DFT results

the gas-phase reaction GaCl3(PH3) → GaCl3 + PH3 by PBE0-D3(BJ) → initial-state Ga-P bond length for the ligand that is lost 2.480 Å, total bond order to the leaving ligand (Wiberg-Mayer analysis) 0.56, relaxed force constant of the cleaved bond, before cleavage 68 N/m, q_Bader(leaving ligand) in the reactant 0.21 e, electronic dissociation energy to unrelaxed fragments 113 kJ mol⁻¹